Calculated properties

Calculations on Be2GeO4 (R-3, #148) (temperature: 300) with DFT (r2SCAN) yield a κph ∥ c (300 K, BTE, r2SCAN) of 43.06 W/mK and a r2SCAN lattice thermal conductivity to linear CTE ratio κL/α at room temperature of 11.08 MW/m.

Calculations on GaAl2F7 (Pmc21) with DFT (r2SCAN) yield a heat of formation of -3.46 eV per atom.

With DFT (r2SCAN), we obtain for Cs4BaSr3Sb3AsO12 (R3, #146) (temperature: 300) a κL along the highest-κ direction at room temperature (r2SCAN, BTE) of 0.39 W/mK, a r2SCAN-BTE orientationally averaged lattice thermal conductivity at room temperature in the isotopically pure limit of 0.38 W/mK, a 4ph scattering rate Γ_4ph normalised by the total rate for heat-carrying modes at room temperature (BTE with r2SCAN force constants) of 17.4 %, a MFP below which phonons contribute 50% of κ_lat at room temperature (r²SCAN, BTE) of 8.2 nm, an a-axis lattice thermal conductivity at room temperature (r2SCAN, phonon BTE) of 0.39 W/mK and a κ_lat,b (300 K, BTE, r2SCAN) of 0.39 W/mK.

Calculations on Pd2TiO6 (P21/m, #11) with hybrid DFT (HSE06) yield a calculated band-gap energy of 2.59 eV.

With DFT (r2SCAN), we obtain for La3AlO6 (Cmc21, #36) a cell volume per atom of 15.6 Å³/atom.

With r²SCAN+rVV10, we obtain for Cs(OF2)(PF6) (P21/c, #14) a calculated band-gap energy of 4.07 eV.

Calculations on RhPtAl2 (Fm-3m, #225) with DFT (PBEsol) yield a cell volume per atom of 13.7 Å³/atom.

Calculations on V4CP3 (P63/mmc) (spin-orbit: if heavy) with anisotropic Eliashberg theory in r²SCAN yield a r2SCAN superconducting critical temperature from the anisotropic Eliashberg equations with any spin–orbit coupling (SOC) correction applied of 0.0 K.